{"compound": "As₄W₅", "space_group": "I4/m, #87", "system": "(110) face, 13.6 Å film", "method": "HSE06", "D(E) averaged from about 0.2 eV below to about 0.2 eV above EF [states/eV per atom]": 0.396}
{"compound": "N₆ScY₂Zr₃", "space_group": "C2/m, #12", "system": "(010) face, 14.7 Å film", "method": "BEEF-vdW", "D(E) averaged from about 0.2 eV below to about 0.2 eV above EF [states/eV per atom]": 0.402}
{"compound": "La₂Pt₆Zn", "space_group": "P3̄m1, #164", "system": "(0001) face, 12.1 Å film", "method": "PBEsol", "D(E) averaged from about 0.2 eV below to about 0.2 eV above EF [states/eV per atom]": 0.267}
{"compound": "Ag₅MgSr", "space_group": "I4̄m2, #119", "system": "(100) face, 10.8 Å film", "method": "PBEsol", "D(E) averaged from about 0.2 eV below to about 0.2 eV above EF [states/eV per atom]": 0.404}
{"compound": "AgIn₂Ni", "space_group": "Imm2, #44", "method": "HSE06", "D(E) averaged from about 0.2 eV below to about 0.2 eV above EF [states/eV per atom]": 0.370, "Fermi velocity averaged over the Fermi surface [10⁵ m/s]": 8.853}
{"compound": "L12 Pt₃Ti", "system": "(311) face, 4.7 Å film", "method": "PBEsol", "D(E) averaged from about 0.2 eV below to about 0.2 eV above EF [states/eV per atom]": 0.645}
{"compound": "Mg₂Sc₂Zr", "space_group": "I4/mmm, #139", "method": "PBEsol", "D(E) averaged from about 0.2 eV below to about 0.2 eV above EF [states/eV per atom]": 0.956, "isotropic shear modulus μ (Hill approximation) [GPa]": 34.14, "E_VRH [GPa]": 84.85, "elastic modulus C11 [GPa]": 109.2, "elastic modulus C12 [GPa]": 15.21, "elastic modulus C13 [GPa]": 42.63}
{"compound": "Al₃Ge₂Mg₃Pt", "space_group": "P6̄2m, #189", "system": "(101̄0) face, 17.5 Å film", "method": "r2SCAN", "D(E) averaged from about 0.2 eV below to about 0.2 eV above EF [states/eV per atom]": 0.229}
{"compound": "AuPd₆Zn₂", "space_group": "Fmmm, #69", "system": "(010) face, 10.9 Å film", "method": "HSE06", "D(E) averaged from about 0.2 eV below to about 0.2 eV above EF [states/eV per atom]": 0.343}
{"compound": "Co₆Ti₇", "space_group": "R3̄m, #166", "system": "(101̄1) face, 4.2 Å film", "method": "r2SCAN", "remark": "doubtful", "D(E) averaged from about 0.2 eV below to about 0.2 eV above EF [states/eV per atom]": 0.925, "spin polarization around the Fermi energy [%]": 1.94, "maximum atom-resolved spin moment [Bohr magnetons]": 1.393}
{"compound": "PtCu6", "space_group": "R-3", "system": "(10-11) surface, 12.9 Å film", "method": "r2SCAN", "D(E) averaged from about 0.2 eV below to about 0.2 eV above EF [states/eV per atom]": 0.334}
{"compound": "Cr₂W", "space_group": "P6₃/mmc, #194", "system": "(101̄0) face, 8.2 Å film", "method": "HSE06", "D(E) averaged from about 0.2 eV below to about 0.2 eV above EF [states/eV per atom]": 0.589}
{"compound": "YHf4Ru5", "space_group": "P4/mmm", "system": "(110) surface, 6.9 Å film", "method": "HSE06", "D(E) averaged from about 0.2 eV below to about 0.2 eV above EF [states/eV per atom]": 0.575}
{"compound": "HfSi₂Ta₃", "space_group": "Fmm2, #42", "method": "TASK", "D(E) averaged from about 0.2 eV below to about 0.2 eV above EF [states/eV per atom]": 0.484}
{"compound": "Ru₂V₃W", "system": "(010) surface slab, about 13 Å thick ({110} on the underlying cubic axes), with Co for the outermost Ru", "method": "PBEsol", "D(E) averaged from about 0.2 eV below to about 0.2 eV above EF [states/eV per atom]": 0.754}
{"compound": "Cu₂P₂Sn", "space_group": "P3̄m1, #164", "system": "(101̄1) face, 8.8 Å film", "method": "SOGGA", "D(E) averaged from about 0.2 eV below to about 0.2 eV above EF [states/eV per atom]": 0.444}
{"compound": "IrNiSi", "space_group": "F4̄3m, #216", "system": "(110) face, 15.4 Å film", "method": "r2SCAN", "D(E) averaged from about 0.2 eV below to about 0.2 eV above EF [states/eV per atom]": 0.506}
{"compound": "AsHf₂P", "space_group": "P6₃/mmc, #194", "system": "(112̄0) face, 5.5 Å film", "method": "PBEsol", "D(E) averaged from about 0.2 eV below to about 0.2 eV above EF [states/eV per atom]": 0.409}
{"compound": "Nb₂Ta₈Zr", "system": "(001) surface slab, about 7 Å thick (on the ordered crystal's own axes), with V for the outermost Ta", "method": "HSE06", "D(E) averaged from about 0.2 eV below to about 0.2 eV above EF [states/eV per atom]": 0.786}
{"compound": "CaPRh", "space_group": "P2₁3, #198", "system": "(001) face, 9.2 Å film", "method": "r2SCAN", "D(E) averaged from about 0.2 eV below to about 0.2 eV above EF [states/eV per atom]": 0.540}
{"compound": "CsMo₂O₈V", "system": "(101̄0) surface slab, about 15 Å thick, with Cr for the outermost Mo", "method": "PBEsol", "D(E) averaged from about 0.2 eV below to about 0.2 eV above EF [states/eV per atom]": 0.256, "spin polarization around the Fermi energy [%]": 99.98, "maximum atom-resolved spin moment [Bohr magnetons]": 1.273}
{"compound": "Nb₂Pd", "space_group": "Fmmm, #69", "system": "(100) face, 9.0 Å film", "method": "HISS+SOC", "D(E) averaged from about 0.2 eV below to about 0.2 eV above EF [states/eV per atom]": 0.736}
{"compound": "L12 MnNi3", "space_group": "Pm-3m", "observed": "ordered moment = 3.15 μB (for Mn, atomically ordered alloy, approximate value)", "method": "HISS", "D(E) averaged from about 0.2 eV below to about 0.2 eV above EF [states/eV per atom]": 0.223, "spin polarization around the Fermi energy [%]": -18.28, "maximum atom-resolved spin moment [Bohr magnetons]": 3.961}
{"compound": "Cu₂GaLaSn", "space_group": "P4/nmm, #129", "method": "PBEsol", "remark": "doubtful", "D(E) averaged from about 0.2 eV below to about 0.2 eV above EF [states/eV per atom]": 0.443}
{"compound": "AuSn₂", "space_group": "C2/c, #15", "system": "(001) face, 6.4 Å film", "method": "HISS", "remark": "doubtful", "D(E) averaged from about 0.2 eV below to about 0.2 eV above EF [states/eV per atom]": 0.477}
{"compound": "Mo₂Ta₃W₃", "space_group": "Immm, #71", "system": "(010) face, 11.3 Å film", "method": "HSE06", "D(E) averaged from about 0.2 eV below to about 0.2 eV above EF [states/eV per atom]": 0.504}
{"compound": "AsCu₂SbSr", "space_group": "P4/nmm, #129", "method": "HSE06", "D(E) averaged from about 0.2 eV below to about 0.2 eV above EF [states/eV per atom]": 0.325}
{"compound": "MgRh₄Sb₂Y", "space_group": "R3̄m, #166", "system": "(112̄0) face, 4.4 Å film", "method": "r2SCAN", "D(E) averaged from about 0.2 eV below to about 0.2 eV above EF [states/eV per atom]": 0.366}
{"compound": "NaCl-type InSe", "system": "(001) face, 8.7 Å film", "method": "r2SCAN+SOC", "D(E) averaged from about 0.2 eV below to about 0.2 eV above EF [states/eV per atom]": 0.392}
{"compound": "Ag₂Cu₃Pt", "space_group": "Pmmm, #47", "method": "r2SCAN", "D(E) averaged from about 0.2 eV below to about 0.2 eV above EF [states/eV per atom]": 0.289}
{"compound": "Hf6CoPd2", "space_group": "Amm2", "system": "(010) surface, 20.6 Å film", "method": "r2SCAN", "D(E) averaged from about 0.2 eV below to about 0.2 eV above EF [states/eV per atom]": 0.932}
{"compound": "C₂GeV₄Zn", "space_group": "P6̄m2, #187", "system": "(112̄0) face, 7.3 Å film", "method": "r2SCAN", "D(E) averaged from about 0.2 eV below to about 0.2 eV above EF [states/eV per atom]": 0.762}